1. SrRhGa (space group P4/nmm), (101)-oriented surface, thickness t = 3.7 Å: LDA (remark: doubtful) density of states within about 0.2 eV of the Fermi energy 0.524 states/eV per atom
2. VCr2 (space group Cmcm), (010)-oriented surface, thickness t = 18.2 Å: r²SCAN density of states within about 0.2 eV of the Fermi energy 0.655 states/eV per atom
3. CoPt2Ni (space group I4/mmm), (100)-oriented surface, thickness t = 3.8 Å: PBEsol density of states within about 0.2 eV of the Fermi energy 1.556 states/eV per atom, DOS spin polarization near EF -67.10 %, max. atomic spin moment ms 2.076 μB
4. RbAgInCl6 (space group C2), (100)-oriented surface, thickness t = 3.5 Å: r2SCAN+D3(BJ)-ATM density of states within about 0.2 eV of the Fermi energy 0.316 states/eV per atom
5. ZrPd2Al5 (space group I4/mmm), (100)-oriented surface, thickness t = 8.2 Å: HSE06 density of states within about 0.2 eV of the Fermi energy 0.339 states/eV per atom
6. Pt2AgGa2 (space group P4/mbm), (100)-oriented surface, thickness t = 7.4 Å: optB88-vdW density of states within about 0.2 eV of the Fermi energy 0.322 states/eV per atom
7. Au5Cu3 (space group P4/mmm): v2-sregTM density of states within about 0.2 eV of the Fermi energy 0.300 states/eV per atom
8. Pt5Cu (space group P4/mmm), (110) surface, 3.9 Å film: r2SCAN+SOC (remark: doubtful) density of states within about 0.2 eV of the Fermi energy 1.243 states/eV per atom
9. TaNiGa (space group P-62m), (10-10)-oriented surface, thickness t = 16.3 Å: r²SCAN density of states within about 0.2 eV of the Fermi energy 0.650 states/eV per atom
10. Nb4C2SiGe (space group P-6m2): HISS density of states within about 0.2 eV of the Fermi energy 0.280 states/eV per atom
11. Ta2Rh2In, film, in (001) orientation,, roughly 8 angstroms thick, using the ordered phase's crystallographic axes, outermost tantalum atoms replaced by niobium: PBEsol+SOC density of states within about 0.2 eV of the Fermi energy 1.067 states/eV per atom
12. Y3FeAg, film, in (010) orientation,, roughly 8 angstroms thick, using the ordered phase's crystallographic axes, outermost silver atoms replaced by gold: HSE06 density of states within about 0.2 eV of the Fermi energy 0.652 states/eV per atom, DOS spin polarization near EF -5.14 %, max. atomic spin moment ms 2.448 μB